Calculated properties

1. La₃P₂Te in P3̄m1: r2SCAN meta-GGA photon-energy span of the optically clear window above the lowest-lying plasmon mode 0.62 eV, spectral bandwidth of optical hyperbolicity 0.27 eV, chroma 4, color coordinate L* 61, red–green coordinate a* -1, b* -3
2. strontium niobium oxide Sr₄Nb₅O₁₅ in C2/m: r²SCAN+rVV10 photon-energy span of the optically clear window above the lowest-lying plasmon mode 2.50 eV, spectral bandwidth of optical hyperbolicity 0.00 eV, chroma 50, color coordinate L* 22, red–green coordinate a* 48, b* -11
3. scandium hafnium nitride ScHf₃N₄ in Pm3̄m: r2SCAN meta-GGA photon-energy span of the optically clear window above the lowest-lying plasmon mode 0.16 eV, spectral bandwidth of optical hyperbolicity 0.00 eV, chroma 15, color coordinate L* 97, red–green coordinate a* -5, b* 14
4. cesium lanthanum telluride CsLa₃Te₄ in P6₃/mmc: r²SCAN+rVV10 photon-energy span of the optically clear window above the lowest-lying plasmon mode 0.04 eV, spectral bandwidth of optical hyperbolicity 0.43 eV, chroma 8, color coordinate L* 49, red–green coordinate a* 2, b* -8
5. calcium holmium selenide Ca₂Ho₃Se₆ in C2/m: r²SCAN+rVV10 photon-energy span of the optically clear window above the lowest-lying plasmon mode 1.86 eV, spectral bandwidth of optical hyperbolicity 0.03 eV, chroma 9, color coordinate L* 47, red–green coordinate a* 0.00, b* -9
6. YB₂C₂ in P4/mbm: r2SCAN meta-GGA photon-energy span of the optically clear window above the lowest-lying plasmon mode 0.00 eV, spectral bandwidth of optical hyperbolicity 0.15 eV, chroma 19, color coordinate L* 58, red–green coordinate a* 17, b* 9
7. Ca4Nb25O40 in P2/m: r2SCAN meta-GGA photon-energy span of the optically clear window above the lowest-lying plasmon mode 0.00 eV, spectral bandwidth of optical hyperbolicity 0.00 eV, chroma 4, color coordinate L* 68, red–green coordinate a* -2, b* 4
8. Ca3N in P63/mcm: r²SCAN+rVV10 photon-energy span of the optically clear window above the lowest-lying plasmon mode 0.11 eV, spectral bandwidth of optical hyperbolicity 0.00 eV, chroma 42, color coordinate L* 61, red–green coordinate a* 35, b* 24